DFT results

Task: estimate the r2SCAN shifted to the HSE06 gap result for ZrCa2Si4O12 (P21/m).
Answer: refractive index at 589 nm (along b) 1.65, refractive index at 589 nm (nearly perpendicular to the ab plane) 1.66 and refractive index at 589 nm (at 4° from a) 1.66
Measurements on ZrCa2Si4O12 (phase not stated) find a refractive index of 1.653 (at 589 nm, least principal value).